DFT results

CuZn2Al [I4/mmm] by LDA (remark: doubtful: it includes the strain energy of another functional's geometry) -> ΔEf 0.0 eV per atom
Ca3Au2AgIn3 [P-62m, #189] by r2SCAN -> ΔEf -0.7 eV per atom
ordered HfTe1.5Se0.5 [Pm, #6] by GAM (remark: doubtful: it includes the strain energy of another functional's geometry) -> ΔEf -0.5 eV per atom
TiNb5Co16Al2 [Fmmm, #69] by r2SCAN -> ΔEf -0.1 eV per atom
marcasite RuP2 by MACE-MPA-0 (machine-learned potential) -> ΔEf -0.6 eV per atom
Sc8In2AlGa [Imm2] by HSE06 -> ΔEf -0.5 eV per atom
Cu2CdGeSe4 [Pmn21] by PBEsol+D3(BJ) (remark: doubtful: it includes the strain energy of another functional's geometry) -> ΔEf -0.2 eV per atom
SrCaMg4O6 [C2, #5] by PBEsol -> ΔEf -2.7 eV per atom
Ti2CrN3 [C2/m, #12] by PBEsol -> ΔEf -1.5 eV per atom
Ti3NbS8 [P-3m1] by rev-vdW-DF2 -> ΔEf -1.4 eV per atom
ZrReSe4 [C2/m, #12] by r2SCAN (remark: doubtful: it includes the strain energy of another functional's geometry) -> ΔEf -0.8 eV per atom
Ba4Pt8AsP3 [C222, #21] by HSE06 -> ΔEf -1.1 eV per atom